DFT results

* amorphous HfO2 with 6.7 OH per nm², reaction O-H* + Hf(NMe2)4 → O-Hf(NMe2)3* + HNMe2 (Hf(NMe2)4 = tetrakis(dimethylamido)hafnium) at a full inhibitor layer of pinacolborane (bound by HBpin + H* → BC6H12O2* + H2; 3.3 per nm²), less one molecule per cell,, 1.19 nm² cell: ωB97M-V//r2SCAN+rVV10 (remark: not checked against measurements; a surface atom is drawn up, over an unknown barrier; an unconfirmed saddle; one patch of a glass that a learned potential made) energy of the transition state with respect to the separated reactants 1.65 eV, barrier height measured from the adsorbed state 2.73 eV, change in transition-state energy due to the inhibitor (inhibited − uninhibited, most favorable site on each) 3.78 eV